Compound & System & Method & Remark & Result \\
\hline
initially clean W(110) with 3.5 O atoms added per nm² & recoil ejection of O from the surface, outermost surface O, 3-fold coordinated to W, one run after a 7.79 eV kick straight out along the normal, lateral cell area 0.85 nm², 0 K & r2SCAN molecular dynamics & - & potential energy change at 5.76 fs 1.66 eV; potential energy change at 12.8 fs 4.45 eV; potential energy change at 22.95 fs 6.22 eV; potential energy change at 34.67 fs 6.83 eV; potential energy change at 52.25 fs 7.14 eV; potential energy change at 73.25 fs 7.26 eV \\
Si(111), with one CH3 on each top Si atom & recoil ejection of H from the surface, 1.15 nm² slab at 0 K, outermost H with 1 bond to substrate C, launched at 5.272 eV along the outward normal, single run & r2SCAN molecular dynamics & - & potential energy change at 1.75 fs 0.97 eV; potential energy change at 3.84 fs 2.71 eV; potential energy change at 6.77 fs 4.00 eV; potential energy change at 13.08 fs 4.73 eV; potential energy change at 27.53 fs 4.53 eV \\
adsorbate-free Si0.5Ge0.5(100) with p(2×2) dimer buckling & recoil ejection of Si from the surface, kick 25° from the outward normal at a random open azimuth to the Si atom, which has 3 Si-Ge bonds to the surface and lies 0.88 Å below the highest atom, 1.22 nm² cell at 0 K, one trajectory after a recoil of 6.818 eV & r2SCAN molecular dynamics & - & potential energy change at 9.34 fs 0.78 eV; potential energy change at 18.02 fs 1.67 eV; potential energy change at 27.41 fs 2.41 eV; potential energy change at 37.96 fs 3.57 eV; potential energy change at 50.81 fs 4.63 eV; potential energy change at 69.84 fs 5.31 eV \\
clean (111)-oriented copper surface & one impact of a neutral 5 eV H atom, incidence ⊥ surface, two top-layer Cu atoms 0.71 and 1.90 Å off the incident axis, slab T = 0 K, depth from the top host atom (+ below, − above) & r2SCAN molecular dynamics & the total energy wasn't well conserved; one trajectory, not a mean; leaves out the loss to the electrons, which may be larger & potential energy change at 9.8 fs -1.30 eV; potential energy change at 11.7 fs -0.92 eV; potential energy change at 13.5 fs -1.85 eV; potential energy change at 15.9 fs 1.10 eV; potential energy change at 17.9 fs -2.29 eV; potential energy change at 19.6 fs -1.51 eV \\